r2SCAN run on HfTa4Mn5 [P4/mmm] finished: avg. Im ε_inter for λ from 800 to 2500 nm = 14
r2SCAN run on Hf3Ti2Sb3 [P63/mcm] finished: avg. Im ε_inter for λ from 800 to 2500 nm = 34
r2SCAN run on BaTiRuP2 [I-4m2] finished: avg. Im ε_inter for λ from 800 to 2500 nm = 14
r2SCAN run on Fe3Pd [P4/mmm] finished: avg. Im ε_inter for λ from 800 to 2500 nm = 34
r2SCAN run on VMo5Si2 [P-4m2] finished: avg. Im ε_inter for λ from 800 to 2500 nm = 42
r2SCAN run on HfCu2Ga3 [Cmmm] finished: avg. Im ε_inter for λ from 800 to 2500 nm = 25
r2SCAN run on Ti6WAl5 [Cmmm] finished: avg. Im ε_inter for λ from 800 to 2500 nm = 39
r2SCAN run on Sr2PdAl4Si3 [P-4m2] finished: avg. Im ε_inter for λ from 800 to 2500 nm = 33
r2SCAN run on Pd2PtCu5 [I4/mmm] finished: avg. Im ε_inter for λ from 800 to 2500 nm = 34
r2SCAN run on Ni3AgSb8 [R-3] finished: avg. Im ε_inter for λ from 800 to 2500 nm = 52
r2SCAN run on FeCo3Ga2 [P4/mmm] finished: avg. Im ε_inter for λ from 800 to 2500 nm = 18
r2SCAN run on Cu2AgAu4 [Pbam] finished: avg. Im ε_inter for λ from 800 to 2500 nm = 25
r2SCAN run on Ti2C [P-3m1] finished: avg. Im ε_inter for λ from 800 to 2500 nm = 24
r2SCAN run on HfRh5Ga4 [P4/mmm] finished: avg. Im ε_inter for λ from 800 to 2500 nm = 28
r2SCAN run on YbCdPb [P-62m] finished: avg. Im ε_inter for λ from 800 to 2500 nm = 29
r2SCAN run on TiCo4Al3 [I4/mmm] finished: avg. Im ε_inter for λ from 800 to 2500 nm = 17